DFT results

Task: estimate the transition-state theory on rev-vdW-DF2//r2SCAN+rVV10 result for H2 adsorbed on a full inhibitor layer of (dimethylamino)trimethylsilane (bound by SiMe3(NMe2) + H* → SiC3H9* + C2H7N; 3.0 per nm²) on m-ZrO2(-111) hydroxylated with 4.5 bridging OH nm⁻² (1.33 nm² supercell) (remark: r2SCAN+rVV10 missed its lab check on layers' densities and losses).
Answer: decadic logarithm of the molecular desorption rate constant in s⁻¹ at 150 °C 11.4, decadic logarithm of the molecular desorption rate constant in s⁻¹ at 250 °C 11.3, decadic logarithm of the molecular desorption rate constant in s⁻¹ at 350 °C 11.2 and decadic logarithm of the molecular desorption rate constant in s⁻¹ at 450 °C 11.1

Q: What does transition-state theory with Eckart tunneling on ωB97M-V//ωB97X-D3(BJ) give for the gas-phase formation of RhCl(CO)2 and Al(CH2CHCH2)Cl2 from Rh(CH2CHCH2)(CO)2 and AlCl3 via ligand exchange (remark: not checked against measurements; in ωB97M-V at 300 °C it's limited by the products' separation, so only an upper bound; overstated, as the saddle lies below the reactants)?
A: The log10 k at 100 °C (high-pressure limit, k in cm³ molecule⁻¹ s⁻¹) is -30.6, the log10 k at 200 °C (high-pressure limit, k in cm³ molecule⁻¹ s⁻¹) is -25.7, the log10 k at 300 °C (high-pressure limit, k in cm³ molecule⁻¹ s⁻¹) is -22.6 and the log10 k at 400 °C (high-pressure limit, k in cm³ molecule⁻¹ s⁻¹) is -20.3.

Q: What does rev-vdW-DF2//r2SCAN+rVV10 give for the etch step (*O)3SiH + HF(g) + H2O(g) → (*O)2SiHF + *OH + H2O(g) (HF breaking the Si-O back bond, with H2O as the proton's relay) on hydroxylated (101) face of α-cristobalite (SiO2) bearing 4.9 Q³ silanols per nm² (1.63 nm² surface cell) (remark: not checked against measurements)?
A: The total adsorption energy of the two co-adsorbed reactants (negative for exothermic adsorption) is -1.29 eV, the energy of the separated products relative to the separated reactants is 0.11 eV, the energy of reaction for the most favourable site examined, with reactants and products at infinite separation is -0.42 eV and the energy of the adsorbed products relative to the separated reactants is -0.38 eV.

Q: What does r2SCAN+rVV10 give for a near-interface N dangling bond back-bonded to two Si for Si4O5N2 on Si(001) (3.7 Å into the amorphous Si4O5N2 from interface 2, total charge 0, reaction: N-H + H′2 → N-H′ + HH′) (remark: one path at one site in one model; not checked against measurements)?
A: The initial-state energy E_IS referenced to the isolated neutral passivated dangling bond and H2(g) is -0.13 eV, the transition-state energy E_TS referenced to the isolated neutral passivated dangling bond and H2(g) is 3.13 eV and the energy of the reaction end point, taking the isolated charge-neutral passivated site plus H2(g) as zero is 0.00 eV.

Q: What does harmonic transition-state theory on r2SCAN+rVV10//rev-vdW-DF2 give for SiC(a) → C(a) + Si(a) over the Al/Co-terminated CoAl(110) facet (remark: the same calculation in rev-vdW-DF2 missed its lab check on barriers; the slab's lower magnetic state isn't used)?
A: The 200 °C forward rate constant, log10(k/s⁻¹) is 8.8, the 300 °C forward rate constant, log10(k/s⁻¹) is 9.5, the 400 °C forward rate constant, log10(k/s⁻¹) is 10.0 and the 300 °C reverse rate constant per site at unit coverages, log10(k/s⁻¹) is 3.7.

Q: What does r2SCAN with HSE06 band edges give for interstitial B in rutile SnO2 [P42/mnm] (in the growth that favours it most, with chemical potentials relative to the elements of -2.24 eV for B) (remark: a lower state may be missing; an unsure finite-size correction; not checked against measurements)?
A: The charge-state +3 formation energy (E_F at the VB maximum) is -6.00 eV and the formation energy with the Fermi level at midgap is -1.72 eV.

Q: What does r²SCAN give for an extra Ca atom in amorphous AlN (charge +2, mean over cells) (remark: a learned potential made the glass)?
A: The Bader net charge q_B of Ca at the initial site of the migration path is 1.48 e, the total spin moment at the initial state (IS) of the hop is 0 Bohr magnetons, the distance between Ca and the closest neighboring atom in the initial configuration for migration is 2.34 Å and the strain energy of the amorphous host at the initial state of the hop is 2.54 eV.

Q: What does ωB97M-V//r2SCAN+rVV10 give for O2 on wurtzite ZnO(0001) hydroxylated with 5.6 bridging OH per square nanometre (molecular adsorption, coverage 0.92 nm⁻²) (remark: not checked against measurements; the slab has an unscreened polarization field)?
A: The electronic adsorption energy ΔE_ads, exothermic negative is -0.15 eV.